formula & space group & method & result \\
\hline
MgSc$_{2}$C & #166 & DFT (r2SCAN) & states at the Fermi level per eV per atom of its element (Sc 3d) 0.47; states at the Fermi level per eV per atom of its element (C 2p) 0.041 \\
Fe$_{4}$YbBaO$_{7}$ & #4 & r2SCAN+U shifted to the HSE06 gap & refractive index at long wavelengths 2.13; electronic permittivity 4.53; refractive index at 589 nm 2.85; birefringence at long wavelengths 0.237; birefringence at 589 nm 1.032; onset of direct absorption at 1 per μm 2.25 eV \\
YCe$_{2}$Tl$_{3}$Se$_{6}$ & #12 & r2SCAN+rVV10 shifted to the HSE06 gap & refractive index at 589 nm (along a) 2.63; refractive index at 589 nm (along b) 2.63; refractive index at 589 nm (perpendicular to the ab plane) 2.65 \\
ScMnNa$_{2}$Te$_{4}$ & #10 & r2SCAN+rVV10 & states at the Fermi level per eV per atom of its element (Mn 3d) 0.26; states at the Fermi level per eV per atom of its element (Sc 3d) 0.074; states at the Fermi level per eV per atom of its element (Te 5s) 0.006; states at the Fermi level per eV per atom of its element (Te 5p) 0.43 \\
Mg2CrO4 & C2/c & r2SCAN+U & mean Bader charge (Mg) 1.75 e; mean Bader charge (Cr) 2.09 e; mean Bader charge (O) -1.40 e \\
C$_{3}$H$_{4}$CdIN$_{3}$S & #14 & r2SCAN with spin–orbit coupling & valence spin splitting 0.00 meV; valence spin splitting coefficient α 0.00 eV Å; conduction spin splitting 0.00 meV; conduction spin splitting coefficient α 0.00 eV Å \\
Rh$_{4}$NbMg$_{3}$ & #47 & DFT (r2SCAN) & elastic constant (C11) 224 GPa; elastic constant (C12) 103 GPa; elastic constant (C13) 110 GPa; elastic constant (C22) 232 GPa; elastic constant (C23) 88.6 GPa; elastic constant (C33) 228 GPa \\
Sn$_{2}$Pa$_{2}$Se$_{7}$ & #44 & r2SCAN+rVV10 & mean Bader charge (Pa) 2.13 e; mean Bader charge (Sn) 1.01 e; mean Bader charge (Se) -0.90 e \\